| formula | system | functional | remark | shortest bond length between an O atom of the adsorbate and an Si atom of the surface [Å] | largest change in C-C bond length on adsorption [Å] | maximum change in C–O bond length upon adsorption [Å] | maximum change in C–H bond length upon adsorption [Å] |
|---|---|---|---|---|---|---|---|
| butanal adsorbed on dried amorphous SiO2, with strained, exposed Si and 1.4 free OH per nm² | coverage 0.69 per nm², intact | r2SCAN+rVV10 | one small patch, and a learned potential made the glass; the surface is metastable, as it has a lower form; at best metastable, as a reacted form is lower in r2SCAN+rVV10 | 1.84 | 0.041 | 0.034 | -0.017 |